Within HSE06 on r2SCAN geometries, an O atom (bonded to 1 In, 1 Ga and 2 Zn; to 1 In, 1 Ga and 1 Zn without the defect; 3.44 Å from the defect) at interstitial H (charge -1; as a hydroxyl; nearest metals Ga at 2.4 Å, In at 2.5 Å, Ga at 2.7 Å, Zn at 2.7 Å and In at 2.7 Å) in amorphous multicomponent oxide with In, Ga and Zn cations in a mole ratio of 2:1:1 (remark: such values missed their lab check; a learned potential made the glass; metals trap two of the electrons, and in HSE06 such forms are almost never as stable as charge +1; includes a lasting rearrangement of the glass) is found to have a C_Q(¹⁷O) of 3.49 MHz.
Within LAK on r2SCAN geometries, an O atom (bonded to 2 In and 1 Zn at 1.93 to 2.12 Å) (the higher in coupling of 2 such) in amorphous In-Zn-O with In:Zn = 2:1 (defect-free quenched configuration #8) (remark: such values missed their lab check; a learned potential made the glass) is found to have a C_Q(¹⁷O) of 4.49 MHz.